* orthorhombic NiSi (nickel monosilicide) (space group Pnma), P on Si's site near Si on Ni's site: RPBE (remark: not checked against measurements) E$_{f}$ − E$_{f}$(P_Ni) -0.17 eV